Simulation summary

With rev-vdW-DF2, we obtain for a 3-atom Ni cluster on α-cristobalite SiO₂(101) at 4.9 F nm⁻² (minimum-energy configuration found, non-reacted with the surface) (remark: the same calculation in r2SCAN+rVV10 missed its lab check; an atom lies within the surface; rests on an intact structure that is metastable against reacting with the surface; the program warned about an electronic state) an average energy per atom needed to remove all atoms of the cluster from the surface to vacuum as free atoms of 2.15 eV. With rev-vdW-DF2//r²SCAN+rVV10, we obtain for the reaction Mo(CO)6 → Mo(CO)5* + CO at a full inhibitor layer of aniline (bound by aniline + OH* → C6H6N* + H2O; 4.5 per nm²), less one molecule per cell, on a-Al₂O₃ slab with 7.2 surface OH per nm² (in-plane cell area 1.11 nm²) (remark: not checked against measurements; one patch of a glass that a learned potential made; the slab has a lower form) an adsorbed-product state energy with respect to the isolated reactants of 2.14 eV and an overall energy change of reaction from isolated reactants to isolated products of 2.28 eV. With r²SCAN+rVV10 on rev-vdW-DF2 geometries, we obtain for an ordered monolayer of the silanetriol C8H20O3Si (O-H* + R-Si(OH)3 → O-Si(OH)2R* + H2O, R = octyl) on 4H-SiC(0001), with one OH on each top Si atom (molecular coverage 3.49 nm⁻², 2 per periodic cell) (remark: this kind of calculation missed its lab check; on the hexagonally stacked one of this polytype's two terraces; such changes were mostly too negative; the silanes aren't cross-linked) a WF shift vs. uncoated substrate (flat-band vacuum-level step) of 0.50 eV. With r²SCAN+rVV10, we obtain for a free-standing (110) slab of tetragonal (P42/nmc) ZrO₂ with 6 cation layers (3.6 × 3.6 × 5.2 Å cell setting, +3% equibiaxial strain, adsorbate-free, no symmetry breaking allowed) (remark: not checked against measurements; keeps its phase only while its symmetry is held) a surface excess stress parallel to the cell edge of length 5.24 Å (positive values indicate tension) of 3.47 N/m, a surface stress τ transverse to the 5.24 Å unit-cell edge (τ > 0 tensile) of 6.86 N/m and an absolute shear surface stress along the 5.24 Å lattice vector of 0.01 N/m.